First-principles data

When Hf20Si12ON3 [P-31m] (without spin polarization) is calculated with r2SCAN, the energy of formation is -1.15 eV/atom.
We ran r2SCAN+rVV10 on LaIr2As2 [P4/nmm] and found that its bulk modulus is 170 GPa.
We ran r2SCAN+rVV10 on Au2GeSe2S [Cmc21] and found that its density is 7.72 g/cm³, its energy above competing phases is 172 meV/atom and its cohesive energy is 3.39 eV/atom.
We ran the study of a defect (r2SCAN, against HSE06's band edges) on the point defect Fe_Ge in CdZnGe2P4 [I-4] and found that its defect's formation energy in mid-gap, under the growth that favours it is 1.58 eV and its defect's formation energy in mid-gap on its cheapest site, under the growth that favours it is 1.45 eV.
When MnIrO4 [I41md] is calculated with r2SCAN+rVV10, the energy of formation is -1.51 eV/atom.
When Ca2Al3Ge [R-3m] is calculated with r2SCAN, the shear modulus is 46 GPa and the Young's modulus is 110 GPa.
We ran PBEsol on ScZr2N3 [Immm] and found that its shear modulus is 174 GPa and its Young's modulus is 424 GPa.
When CuVO3 [R3c] is calculated with r2SCAN, the shear modulus is 42 GPa and the Young's modulus is 115 GPa.
We ran r2SCAN on rutile MgF2 [P42/mnm] and found that its bulk modulus is 105 GPa. Experimentally, it has a bulk modulus of 97.1 GPa (rutile, single crystal, 298 K, isothermal, pressure derivative fixed at 5.1, high-pressure X-ray diffraction).
When TlEr3Te2 [Immm] is calculated with r2SCAN+rVV10, the volume is 28.2 Å³/atom.
When RhPb2 [I4/mcm] is calculated with r2SCAN, the shear modulus is 34 GPa and the Young's modulus is 90 GPa.
We ran r2SCAN on Y2ZrN3 [P-3m1] and found that its volume is 13.6 Å³/atom.
When K2ZnI4 [P21/m] is calculated with r2SCAN+rVV10, the volume is 39.9 Å³/atom.
We ran r2SCAN+rVV10 on LaCoB [P4/nmm] and found that its largest atomic moment is 0.08 μB, its magnetisation is 0.09 T and its size of the spin polarisation at Fermi level is 3 %.
We ran r2SCAN on MnFe8 [R-3] and found that its mean energy of a set of vacancies is 1.70 eV.
We ran HSE06 on Tl3ErSe3 [R-3] (remark: 4f levels left out) and found that its calculated least direct gap is 1.67 eV and its calculated band gap with spin-orbit coupling is 1.41 eV.